Computed values

At the PBEsol level, Hg2Th [P63/mmc] shows a lowest zone-centre optic mode frequency (negative when imaginary) of 57.86 1/cm.
At the PBEsol level, CdHgTe2 [P3m1] (-0.5% uniaxial strain along [11-20]) shows a lowest zone-centre optic mode frequency (negative when imaginary) of 22.11 1/cm.
At the PW91 level, ScInN2 [P4/mmm] shows a lowest zone-centre optic mode frequency (negative when imaginary) of 146.0 1/cm.
At the PBEsol+D3(BJ) level, ordered AlP0.5As0.5 [Pmn21] shows a lowest zone-centre optic mode frequency (negative when imaginary) of 83.06 1/cm.
At the PBEsol level, ordered AlP0.375As0.625 [Amm2] shows a lowest zone-centre optic mode frequency (negative when imaginary) of 76.07 1/cm.
According to SevenNet-0 (machine-learned potential), AlPO4 [I-4] has a lowest zone-centre optic mode frequency (negative when imaginary) of 106.2 1/cm.
At the r2SCAN level, AlIn2Sb2As [P3m1] ((0001)-plane biaxial strain: +2.4%, cell clamped out of plane) shows a lowest zone-centre optic mode frequency (negative when imaginary) of 35.60 1/cm.
At the PBE level, CdS [P63/mmc] (pressurized to 3 GPa) shows a lowest zone-centre optic mode frequency (negative when imaginary) of 59.77 1/cm.
According to PBEsol, TlCu3O2 [R-3m] has a lowest zone-centre optic mode frequency (negative when imaginary) of 64.99 1/cm.
According to PW91, ordered Hg0.5Zn0.5S [P3m1] (-0.8% uniaxial strain parallel to [0001]) has a lowest zone-centre optic mode frequency (negative when imaginary) of 43.20 1/cm.
According to GFN1-xTB (tight binding), In5ScN6 [R3] has a lowest zone-centre optic mode frequency (negative when imaginary) of 54.18 1/cm.
At the PET-OMat-S (machine-learned potential) level, Zr6BSn2 [P-62m] shows a lowest zone-centre optic mode frequency (negative when imaginary) of 95.05 1/cm.
According to PBE+D3(BJ), tetragonal BiOI (+0.8% (001) biaxial strain) has a lowest zone-centre optic mode frequency (negative when imaginary) of 47.44 1/cm, a mean high-frequency relative permittivity of 8.015 and a directionally averaged long-wavelength refractive index of 2.831.
At the PBEsol level, MgHgSeTe [R3m] (sheared by +6.75% between the [11-20] and [0001] axes) shows a lowest zone-centre optic mode frequency (negative when imaginary) of 28.25 1/cm.
At the PBEsol level, beta1-Ni3Si (+1.2% (111) biaxial strain) shows a lowest zone-centre optic mode frequency (negative when imaginary) of 197.8 1/cm.
At the PBEsol level, HgNi2Ge [Fm-3m] shows a lowest zone-centre optic mode frequency (negative when imaginary) of 127.8 1/cm.